| Compound | Case | Method | Remark | Result |
|---|---|---|---|---|
| amorphous Al2O3 on amorphous SiO2 | O vacancy with added 2 F (charge 0; 1.8 Å into the amorphous Al2O3 from the interface; nearest its centre are F at 1.1 Å, F at 1.6 Å and Al at 2.0 Å) in a stack | PBEsol on HSE06 geometries | atoms' shifts narrowly missed their lab check; one small model of the interface; includes a wider rearrangement of the stack | Al 2p ΔBE due to the defect (initial state, single atom, r = 3.0 Å from the defect centre) 0.27 eV; O 1s ΔBE due to the defect (initial state, single atom, r = 3.0 Å from the defect centre) 0.13 eV; O 1s ΔBE due to the defect (initial state, single atom, r = 3.1 Å from the defect centre) -1.29 eV; O 1s ΔBE due to the defect (initial state, single atom, r = 3.2 Å from the defect centre) 0.02 eV; O 1s ΔBE due to the defect (initial state, single atom, r = 3.3 Å from the defect centre) -0.15 eV; O 1s ΔBE due to the defect (initial state, single atom, r = 3.6 Å from the defect centre) 0.06 eV |
| a-Al₂O₃/a-InGa₃Zn₂O₈ stack | O vacancy (charge 0; 1.9 Å into the amorphous Al2O3 from the interface; nearest its centre are Ga at 1.8 Å, Al at 2.0 Å and Al at 2.3 Å) in a stack | PBEsol on HSE06 geometries | atoms' shifts narrowly missed their lab check; one small model of the interface | Al 2p ΔBE due to the defect (initial state, single atom, r = 3.1 Å from the defect centre) 0.31 eV; defect-induced chemical shift of the oxygen 1s binding energy (initial state, one atom, lower-valued of 2 environments at 3.4 Å from the defect centre) 0.09 eV; defect-induced O 1s BE shift without final-state effects (one atom 3.4 Å from the defect center, higher signed value of the 2 site types there) 0.44 eV |